Calculated properties

oxygen vacancy near the a-Al$_{2}$O$_{3}$/a-SiO$_{2}$ interface (1.2 Å into the amorphous Al2O3 from interface 2, total charge +1, reaction: H in the O vacancy → the vacancy + H on a nearby anion) was studied in HSE06 hybrid DFT (remark: one path at one site in one model; may include a change elsewhere in the stack; not checked against measurements), where its reaction energy (final less initial state) equals 1.26 eV.

Within r2SCAN on HSE06 geometries, Ca$_{Al}$–O$_{N}$ in aluminum nitride (AlN) (charge +1, spin 1/2, about C1 symmetry, nucleus: N with 4 Al at 1.86 to 1.90 Å, 2.8 Å from the atom with the most spin) is found to have a quadrupole coupling eQVzz/h of ¹⁴N of 0.21 MHz and a net spin on the atom (in its Voronoi cell) of 0.069 electrons.

Within r2SCAN+rVV10 with HSE06 band edges, interstitial Ti in zinc-blende CdTe [F-43m] (remark: a lower state may be missing; spin-orbit coupling matters here, and is left out; less sure for a partly filled d or f shell; a charge may not be stable; an unsure finite-size correction) is found to have a transition level above valence band (+3/+2) of 0.22 eV and a transition level below conduction band (+3/+2) of 1.36 eV.

Within DD-PBE0 on HSE06 geometries, Fe$_{Ga}$–In$_{Ga}$ in gallium nitride (GaN) (charge 0, spin 5/2, about Cs symmetry, nucleus: Ga with 4 N at 1.94 to 1.96 Å, 3.19 Å from the atom with the most spin, mean of 2 alike) (remark: the isotropic part lacks core polarization) is found to have an isotropic ⁶⁹Ga hyperfine coupling a of 6.81 MHz and an axial ⁶⁹Ga hyperfine coupling b (A∥ = a + 2b) of 1.02 MHz.

The Cd$_{Hf}$ defect in ordered Hf$_{0.5}$Zr$_{0.5}$O$_{2}$ [P2$_{1}$, no. 4] (an ordered alloy) was studied in HSE06 hybrid DFT (remark: this charge state isn't settled), where its distance from the Cd atom to its nearest neighbour, O (charge +2) equals 2.15 Å and its displacement of the Cd atom from the lattice site (charge +2) equals 0.10 Å.

thermal ALD of NiSi on Ni/Si-terminated NiSi(010) (axes b < a < c) from NiCp(NO), then Si2H6 (doses: 10 Pa for 2 s then 100 Pa for 10 s, with 5 s purges) was studied in a mean-field microkinetic model on RPBE//rev-vdW-DF2 (worse than guessing on published processes) (remark: this model missed its lab check; growth from the precursor alone may be false; the model has no sink for the precursor's carbon, so any that stays limits growth; no growth of NiSi, with solid Si3N4 favoured; that may be false, as this functional puts deposition too far uphill), where its net Ni growth per cycle (100 °C) equals 0.00 atoms/nm², its net Si growth per cycle (100 °C) equals 0.00 atoms/nm², its net Ni growth per cycle (200 °C) equals 0.00 atoms/nm², its net Si growth per cycle (200 °C) equals 0.00 atoms/nm², its net Ni growth per cycle (300 °C) equals 0.00 atoms/nm² and its net Si growth per cycle (300 °C) equals 0.00 atoms/nm².

The etch step (*O)2Si(OH)2 + HF(g) + NH3(g) → (*O)SiF(OH)2 + *OH + NH3(g) (HF breaking the Si-O back bond, with NH3 as the proton's relay) on amorphous SiO$_{2}$ (4.1 OH/nm²) (at a site where one Si atom starts bonded to O at 1.60, O at 1.63, O at 1.64, O at 1.64 Å, 1.45 nm² cell) was studied in r2SCAN+rVV10 (remark: not checked against measurements; a better way to the gas may need less; one patch of a glass that a learned potential made; one site of one small amorphous model; the surface is metastable, as it has a lower form), where its desorption energy of the gaseous product equals 0.75 eV.

Within HSE06 hybrid DFT, Ge$_{Al}$–Ge$_{Al}$ in corundum (aluminum oxide) (charge +1, spin 1/2, about C3 symmetry) (remark: this charge is never the stable one) is found to have a net spin on all the Al atoms of 0.02 electrons, a net spin on all the Ge atoms of 0.41 electrons and a net spin on all the O atoms of 0.58 electrons.

Within harmonic transition-state theory on rev-vdW-DF2, the reaction RhCp(CO)2* + H* → Rh(CO)2* + CpH* on Rh(111) (remark: this method missed its lab check on barriers; a ligand is bound by another atom than usual; the path may rise further; only an estimate, as no saddle converged) is found to have a log10 of the backward rate constant in s⁻¹ (300 °C, per site at unit coverages) of 8.8.

Al/F co-substituted tetragonal Hf$_{0.5}$Zr$_{0.5}$O$_{2}$ of space group P42/nmc, with Al on 6.25% of cation sites and F on 3.12% of anion sites (stress-free, one quasi-random Hf15Zr15Al2O62F2 cell) was studied in HSE06 hybrid DFT (remark: the same calculation in r2SCAN+rVV10 missed its lab check; the tetragonal cell is distorted, and is tetragonal only on average), where its mean static permittivity (at fixed strain) equals 43.8, its lowest principal static permittivity (at fixed strain) equals 18.6, its middle principal static permittivity (at fixed strain) equals 51.1 and its highest principal static permittivity (at fixed strain) equals 61.6.

Within r2SCAN meta-GGA, an O atom (bonded to 4 Zn; 3.85 Å from the defect) at interstitial H (charge -1; as a hydroxyl; nearest metals Zn at 2.3 Å, Zn at 2.5 Å, Zn at 2.5 Å, Zn at 2.5 Å and In at 2.8 Å) in amorphous In-Zn oxide (In:Zn = 1:5) (remark: not checked against measurements; a learned potential made the glass; it may ionize in a larger cell; metals trap two of the electrons, and in HSE06 such forms are almost never as stable as charge +1; includes a lasting rearrangement of the glass; without the cell's charged background, about 0.2 eV higher per unit of positive charge; with the core hole its sign may differ) is found to have an initial-state O 1s binding-energy shift (relative to its element's mean in the defect-free film) of -0.03 eV and an initial-state O 1s binding-energy shift (relative to the same atom without the defect) of 0.03 eV.

an α-In2Se3-type monolayer of AlGaSe3 (Se-Al-Se-Ga-Se from the bottom) (the polar form is the one with its fourfold metal below, in a form that is polar, but stacked as AbBaC, on the polar form's lattice) was studied in DFT-LDA (remark: not checked against measurements), where its energy relative to the polar form equals -2.55 meV per 5-atom cell.

Within TASK on r2SCAN+rVV10 geometries, a metal-ferroelectric-metal stack of (111)-oriented Pca2_1 Hf$_{0.5}$Zr$_{0.5}$O$_{2}$ and Ir(111) electrodes at zero bias (6 cation planes thick, ordered alloy, fcc Ir strained to fit the film, abrupt single-domain model, polarization counted from cubic fluorite, with 1/2 O removed for each outermost cation at its top interface, polarized away from the top interface) (remark: the same calculation in HSE06 missed its lab check) is found to have an electron barrier (interface that the polarization points away from) of 2.37 eV, an electron barrier (interface that the polarization points toward) of 2.70 eV, a hole barrier (interface that the polarization points away from) of 2.93 eV and a hole barrier (interface that the polarization points toward) of 2.60 eV.

Within r2SCAN with a full core hole, an O atom (neighbours Ga at 1.89 Å (which has 5 O), Zn at 1.96 Å (4 O), In at 2.07 Å (5 O)) in amorphous InGaZnO_x (In/Ga/Zn molar ratio 1/4/1) (defect-free, quenched sample 3, 1 eV broadening, energy scale calibrated to ZnO's measured peak) (remark: not checked against measurements; a learned potential made the glass) is found to have a peak cross-section of the O K-edge absorption (1st of 3 peaks) of 1.07 Mb, a peak cross-section of the O K-edge absorption (2nd of 3 peaks) of 0.60 Mb and a peak cross-section of the O K-edge absorption (3rd of 3 peaks) of 0.58 Mb.

An O atom (bonded to 3 In and 1 Ga; 3.89 Å from the defect) at an O vacancy holding one H (charge +1; as H on metal; the missing O was bonded to 2 In and 1 Ga; nearest metals In at 1.9 Å, Ga at 2.0 Å, In at 2.5 Å, In at 3.4 Å and In at 3.4 Å) in amorphous In-Ga oxide (In:Ga = 2:1) was studied in r2SCAN meta-GGA (remark: not checked against measurements; a learned potential made the glass; without the cell's charged background, about 0.2 eV higher per unit of positive charge; with the core hole its sign may differ), where its initial-state O 1s binding-energy shift (relative to its element's mean in the defect-free film) equals 0.56 eV and its initial-state O 1s binding-energy shift (relative to the same atom without the defect) equals 0.09 eV.

Ga on Al's site near the interface of Al2O3 on cation-terminated In0.5Ga0.5As(001) (2.0 Å into the amorphous Al2O3 from interface 2, the lower cation-terminated (001) face of In0.5Ga0.5As against Al2O3, at a site bonded to 4 O, Fermi level at the VBM of In0.5Ga0.5As, against α-Ga and fcc Al) was studied in r2SCAN meta-GGA (remark: one site in one model; includes a wider rearrangement of the stack; not checked against measurements), where its formation energy (charge 0) equals 2.57 eV.

orthorhombic MgZnO$_{2}$ (Pmc2₁) doped with Al at 3.12% of the Zn sites, i.e. 6.6×10²⁰ Al per cm³ (ordered alloy, periodic array of neutral dopants, at the undoped r2SCAN lattice, no spin-orbit coupling) was studied in TASK on r2SCAN geometries (remark: not checked against measurements), where its Fermi level above the conduction band edge equals 0.687 eV.

Within r2SCAN+rVV10, the reaction La(HCOO)2* + Cl* + HCOOH(g) → La(HCOO)3* + HCl(g) at a top La atom (originally bonded to 8 Cl) on LaCl3(10-10) (1.96 nm² cell) (remark: not checked against measurements) is found to have a reaction energy of the ligand's uptake of -0.04 eV.

A free-standing 1.56 nm diameter [001] nanowire of ZrSi2 [Cmcm] (42 atoms per repeat, as Zr14Si28, 300 K, current along the wire) was studied in RPBE on rescaled r2SCAN geometries (remark: not checked against measurements; partly reconstructed from the ideal cut), where its ballistic conductance (Fermi level shifted by -0.2 eV) equals 4.38 G₀, its ballistic conductance (Fermi level shifted by -0.1 eV) equals 6.08 G₀, its ballistic conductance (Fermi level shifted by +0.1 eV) equals 7.31 G₀ and its ballistic conductance (Fermi level shifted by +0.2 eV) equals 5.38 G₀.

The etch step *Ga + *AsH2 + HF(g) → *Ga-F + AsH3(g) (HF turning AsH2 into AsH3, with its F going to Ga; once the site has reacted with 2 HF) on (110) face of In$_{0.5}$Ga$_{0.5}$As with no preadsorbed species (1.46 nm² cell) was studied in HSE06-D3(BJ)//r2SCAN+rVV10 (remark: not checked against measurements; a better way to the gas may need less; a higher saddle may lie on the way; the alloy is an ordered stand-in; the saddle covers only a later part of the step), where its overall barrier (largest rise from any state to a later one, desorption included) equals 1.54 eV.

the fourth transition state in the aqueous cleavage of the Si-O bond of SiF3-OGa(OH)2(H2O) (a cluster model of a silicate of Ga) by acid hydrolysis with H3O⁺ (3 further explicit waters, etchant at 1 mol/L, associative path; at this point: Si-O breaks and H transfer) was studied in ωB97M-V/SMD//B3LYP-D4, where its Si-O Wiberg bond order (bond to the leaving group) equals 0.10, its intrinsic atomic orbital charge on the central Si equals 2.08 e and its intrinsic atomic orbital charge on the leaving O equals -0.90 e.

a shorted capacitor of polar (Pca21) Hf0.5Zr0.5O2 (001) between RuAl(110) electrodes (8 cation planes thick, ordered alloy, CsCl-type RuAl strained to fit the film, abrupt single-domain model, polarization counted from cubic fluorite, with 1/2 O added for each outermost cation at its top interface, polarized away from the top interface) was studied in PBEsol with a finer k-mesh on r2SCAN+rVV10 geometries (remark: not checked against measurements; includes any change in the interface's reconstruction), where its energy change from the stoichiometric interface (relative to O2 at 0 K, uncorrected) equals -3.33 eV per O added.

Within HSE06 hybrid DFT, W$_{Hf}$–V$_{O}$ in monoclinic hafnia (charge +1, spin 1/2, on the O site with 4 Hf at a mean 2.20 Å, about C1 symmetry, nucleus: W with 6 O at 1.94 to 2.21 Å, part of the defect and with the most spin) (remark: transition-metal guests' couplings missed their lab check; much of the isotropic part may be the PAW potential's error; the PAW potential made test molecules' isotropic parts too large; the orbital term is left out, and may be large; the isotropic part lacks core polarization; in a test radical the isotropic part was over 25% off the all-electron value) is found to have an isotropic ¹⁸³W hyperfine coupling a of -145 MHz.

Within HSE06 on r2SCAN geometries, an O atom (bonded to 1 In and 3 Zn at 1.91 to 2.13 Å) in amorphous In-Zn-O with In:Zn = 1:3 (defect-free, quenched sample 7) (remark: such values missed their lab check; a learned potential made the glass; the sign means little, as η is near 1) is found to have a quadrupole coupling C_Q of ¹⁷O of 2.05 MHz.

Within r2SCAN on r2SCAN+rVV10 geometries, a Si atom (in SiH3; bonded to 3 H, and to Ge of the surface) of reacted SiH3Cl (split into SiH3 (on Ge) and Cl (on Ge)) on bare Ge(100), with buckled dimers (p(2×2)) (coverage 0.78 per nm²) (remark: other products may be lower) is found to have a Bader charge of Si (ground state) of 2.11 e, a Bader charge of Si (with the core hole, counting its charge) of 1.12 e and an adsorbate's gain of Bader electrons with the core hole (which overstates the charge transfer) of 0.78.

Within ωB97M-V//ωB97X-D3(BJ), gaseous Se(tBu)2 (name: bis(tert-butyl)selenium) is found to have a vertical ionization energy of 7.77 eV.

Within harmonic transition-state theory on RPBE//rev-vdW-DF2, the reaction NiCp(NO)* → Ni(NO)* + (Cp)* on Ni-terminated δ-Ni2Si(100) (axes b < a < c) precovered with 22.9 Ni per nm² (1.05 nm² cell) (remark: the saddle has no imaginary mode on a rigid slab; may be too fast, as any rise to the separated fragments isn't counted) is found to have a log10 of the forward rate constant in s⁻¹ (200 °C) of 11.6, a log10 of the forward rate constant in s⁻¹ (300 °C) of 11.8, a log10 of the forward rate constant in s⁻¹ (400 °C) of 12.0 and a log10 of the reaction probability per collision from the gas (300 °C) of 0.0.

A vacancy on O's site in ZnInGaO4 [R3m] (ordered model, (1 Zn + 3 In)-coordinated O site, charge +2) was studied in PBEsol (partly with r2SCAN force constants) + T-matrix (remark: not checked against measurements; the defect's scattering is probably a little low; a charged defect's resonance can depend on the cell's size; the real, disordered material conducts heat much less well; a lower structure may have been missed; this charge state may not be the stable one), where its lowest resonant phonon-scattering frequency (sharp or broad, from the scattering phase shifts) equals 2.2 THz.

Within a mean-field microkinetic model on RPBE//rev-vdW-DF2 (worse than guessing on published processes), three-step thermal Ir ALD on Ir(100) (cyclopentadienyliridium dicarbonyl, then O$_{3}$, then H$_{2}$) (doses: 10 Pa for 2 s then 100 Pa for 10 s then 100 Pa for 10 s, with 5 s purges) (remark: this model missed its lab check; the precursor already loosens a ligand as it lands; the model has no sink for the precursor's carbon, so any that stays limits growth; etching; that may be false, as this functional puts deposition too far uphill; etching may be this functional's error) is found to have a net Ir growth per cycle (100 °C) of -1500 atoms/nm², a net Ir growth per cycle (200 °C) of -1.5e+07 atoms/nm², a net Ir growth per cycle (300 °C) of -1.2e+07 atoms/nm² and a net Ir growth per cycle (400 °C) of -1e+07 atoms/nm².

Within harmonic transition-state theory on optB88-vdW//rev-vdW-DF2, the reaction Ru(cymene)(tmm)* → Ru(cyclo[C(CH(CH3)2)CHCHC(CH2)CHCH])(tmm)* + H* on Ru(0001) precovered with 5.0 O per nm² (1.59 nm² cell, cymene: p-cymene, tmm: trimethylenemethane) (remark: the same calculation in rev-vdW-DF2 missed its lab check on clean surfaces' barriers; any barrier to entering the layer is left out; may be too fast, as any rise to the separated fragments isn't counted) is found to have a log10 of the reaction probability per collision from the gas (300 °C, if the layer doesn't block it) of 0.0.

The Cr$_{In}$ defect in indium arsenide (InAs) (charge +1, 2 unpaired electrons, no free-carrier scattering, 1e20 defects/cm³) was studied in PBEsol (partly with r2SCAN force constants) + T-matrix and Boltzmann transport (remark: the same calculation in r2SCAN missed its lab check on dopants that give free carriers; the defect's scattering is probably a little low; leaves out scattering by the defect's spin or reorientation; the host's gap nearly or wholly closes in this functional; sensitive to a small gap between the defect's levels), where its mean phonon-defect scattering rate from the force-constant change alone (0.5 THz) equals 0.14 ns⁻¹, its mean phonon-defect scattering rate from the force-constant change alone (1 THz) equals 4.4 ns⁻¹, its mean phonon-defect scattering rate from the force-constant change alone (1.5 THz) equals 40 ns⁻¹ and its mean phonon-defect scattering rate from the force-constant change alone (2 THz) equals 44 ns⁻¹.

Within r2SCAN ΔSCF, an O atom (neighbours Ga at 1.81 Å (which has 4 O), Ga at 1.83 Å (5 O), Zn at 2.12 Å (5 O); 2.91 Å from the defect) at an O vacancy holding one H (charge +1; as H on metal; the missing O was bonded to 3 Ga; nearest metals Ga at 1.7 Å, Ga at 2.7 Å, Ga at 2.8 Å, Ga at 3.1 Å and Ga at 3.4 Å) in amorphous Ga-Zn oxide (Ga:Zn = 5:1) (remark: not checked against measurements; a learned potential made the glass; without the cell's charged background, about 0.2 eV higher per unit of positive charge) is found to have a core-level O 1s binding-energy shift (relative to its element's mean in the defect-free film) of -0.44 eV.